DFT results

According to r2SCAN, hexagonal LiIO₃ has a unit cell dimension a of 5.476 angstrom, a unit cell dimension c of 5.143 angstrom, a density ρ of 4.521 g/cm3, a mean distance to the closest neighbouring atom of 1.864 angstrom, a min. I–1NN distance of 1.814 angstrom and a maximum distance from I to its first-shell neighbors of 1.814 angstrom. Experimentally, LiIO3 (P63) has a = 5.481 Å and a density of 4.502 g/cm³ (305 K).
At the r2SCAN level, CuAu-ordered InGaP2 [P-4m2] (+0.5% uniaxial strain along [001]) shows a unit cell dimension a of 3.995 angstrom, a unit cell dimension c of 5.742 angstrom, a density ρ of 4.467 g/cm3, a mean distance to the closest neighbouring atom of 2.426 angstrom, a min. Ga–1NN distance of 2.391 angstrom and a maximum distance from Ga to its first-shell neighbors of 2.391 angstrom.
At the r²SCAN+rVV10 level, GeZr₂S₃Se₃ [P3m1, no. 156] shows a unit cell dimension a of 3.659 angstrom, a unit cell dimension c of 17.97 angstrom, a density ρ of 4.689 g/cm3, a mean distance to the closest neighbouring atom of 2.569 angstrom, a min. Se–1NN distance of 2.569 angstrom and a maximum distance from Se to its first-shell neighbors of 2.679 angstrom.
At the r2SCAN level, ZrAuZn₂ [F-43m, no. 216] shows a unit cell dimension a of 6.469 angstrom, a density ρ of 10.28 g/cm3 and a mean distance to the closest neighbouring atom of 2.801 angstrom.
At the HSE06 level, In₂O₃ [P6₃/mmc, no. 194] shows a unit cell dimension a of 3.506 angstrom, a unit cell dimension c of 12.54 angstrom, a density ρ of 6.907 g/cm3 and a mean distance to the closest neighbouring atom of 2.123 angstrom. Experimentally, In2O3 (cubic bixbyite, Ia-3) has a density of 7.17 g/cm³ (298 K).
According to HSE06+D3, CBrN [Pmmn, no. 59] (at 8 GPa) has a unit cell dimension a of 3.457 angstrom, a b of 5.034 angstrom, a unit cell dimension c of 5.527 angstrom, a density ρ of 3.657 g/cm3, a mean distance to the closest neighbouring atom of 1.356 angstrom and a min. N–1NN distance of 1.154 angstrom. Measurements on CBrN (Pmmn) at ambient pressure find a density of 2.015 g/cm³ (293 K).
At the r2SCAN level, MgSc₂Pt₂ [Immm, no. 71] shows a unit cell dimension a of 4.342 angstrom, a b of 5.652 angstrom, a unit cell dimension c of 7.667 angstrom, a density ρ of 8.901 g/cm3 and a mean distance to the closest neighbouring atom of 2.683 angstrom.
According to r2SCAN, Cd₂Be₂S₃Se [Amm2, no. 38] (at 7.5 GPa) has a unit cell dimension a of 3.610 angstrom, a b of 7.300 angstrom, a unit cell dimension c of 11.17 angstrom, a density ρ of 4.716 g/cm3, a mean distance to the closest neighbouring atom of 2.200 angstrom and a min. S–1NN distance of 2.092 angstrom.
At the r2SCAN level, Mg2CdHgSe4 [Pm] shows a unit cell dimension a of 7.337 angstrom, a b of 4.436 angstrom, a unit cell dimension c of 7.375 angstrom, a density ρ of 4.873 g/cm3, a mean distance to the closest neighbouring atom of 2.594 angstrom and an angle between the a and c axes of the conventional cell of 105.9 deg.
According to r2SCAN, FeNi₂Se₄ [C2/m, no. 12] (remark: doubtful) has a unit cell dimension a of 12.65 angstrom, a b of 3.612 angstrom, a unit cell dimension c of 6.264 angstrom, a density ρ of 6.504 g/cm3, a mean distance to the closest neighbouring atom of 2.447 angstrom and an angle between the a and c axes of the conventional cell of 119.2 deg.
According to HSE06+D3, GaBNAs [P-6m2, no. 187] (-3% biaxial strain in the (0001) plane) has a unit cell dimension a of 3.169 angstrom, a unit cell dimension c of 7.213 angstrom, a density ρ of 4.485 g/cm3, a mean distance to the closest neighbouring atom of 1.830 angstrom, a min. B–1NN distance of 1.830 angstrom and a maximum distance from B to its first-shell neighbors of 1.830 angstrom.
At the r2SCAN level, BaPbBO3Br [P3] (-1.2% biaxial strain in the (0001) plane) shows a unit cell dimension a of 5.055 angstrom, a unit cell dimension c of 7.249 angstrom, a density ρ of 5.002 g/cm3, a mean distance to the closest neighbouring atom of 1.963 angstrom, a min. Ba–1NN distance of 2.568 angstrom and a maximum distance from Ba to its first-shell neighbors of 2.568 angstrom.
According to r2SCAN, V₃C₂N [Immm, no. 71] has a unit cell dimension a of 2.920 angstrom, a b of 4.120 angstrom, a unit cell dimension c of 8.790 angstrom, a density ρ of 5.994 g/cm3, a mean distance to the closest neighbouring atom of 2.040 angstrom and a min. C–1NN distance of 2.029 angstrom.
At the r2SCAN level, Sc₂SSe₂ [Immm, no. 71] (+3% biaxial strain in the (001) plane) shows a unit cell dimension a of 3.850 angstrom, a b of 5.565 angstrom, a unit cell dimension c of 11.33 angstrom, a density ρ of 3.831 g/cm3, a mean distance to the closest neighbouring atom of 2.653 angstrom and a min. S–1NN distance of 2.633 angstrom.
According to r2SCAN, Ir₄In₄AlB [C2/m, no. 12] has a unit cell dimension a of 6.669 angstrom, a b of 8.274 angstrom, a unit cell dimension c of 6.675 angstrom, a density ρ of 12.51 g/cm3, a mean distance to the closest neighbouring atom of 2.394 angstrom and an angle between the a and c axes of the conventional cell of 114.1 deg.
At the PBEsol level, Y₅C [C2/m, no. 12] shows a unit cell dimension a of 6.114 angstrom, a b of 3.529 angstrom, a unit cell dimension c of 15.04 angstrom, a density ρ of 4.716 g/cm3, a mean distance to the closest neighbouring atom of 2.966 angstrom and an average bond length from C to its 6 closest atoms of 2.441 angstrom.